DFT results

Formula & Symmetry & Case & Theory & Atomic volume [A^3/atom] \\
\hline
Li₄CuAsF₃ & P6/mmm, No. 191 & at p = 3 GPa & WC & 11.7 \\